First-principles data

[RPBE on r2SCAN+rVV10 geometries] a shorted capacitor of wurtzite AlN (0001) between Pt(111) electrodes, 8 cation planes thick, fcc Pt strained to fit the film, abrupt single-domain model, with 1 N removed and 1 O added for each outermost cation at its top interface, polarized away from the top interface (remark: not checked against measurements; an electrode reconstructed; an electrode reconstructed in the reference capacitor; includes any change in the interface's reconstruction): interface N replacement energy vs. the stoichiometric interface and N2 and O2 at 0 K (uncorrected) = -3.21 eV per N replaced
[LDA on r2SCAN+rVV10 geometries] a shorted capacitor of wurtzite Al0.67Sc0.33N (0001) between Mo(110) electrodes, 8 cation planes thick, ordered alloy with zigzag chains of the rarer cation, bcc Mo strained to fit the film, abrupt single-domain model, with 1/3 N removed and 1/3 O added for each outermost cation at its top interface, polarized away from the top interface (remark: not checked against measurements; includes any change in the interface's reconstruction): interface N replacement energy vs. the stoichiometric interface and N2 and O2 at 0 K (uncorrected) = -2.51 eV per N replaced